Computed values

| formula | space group | system | method | result | observed |
|---|---|---|---|---|---|
| LiNbO3-type zinc metatitanate | R3c, No. 161 | -1.6% [1-100] uniaxial strain | AM05 | calculated Eg^dir 2.926 eV | unstrained ZnTiO3 (R-3): band gap 3.1 eV |
| Pt2ScYSb2 | P-4m2, No. 115 | - | PET-OMAD-S (machine-learned potential) | volume 22 Å³ per atom | - |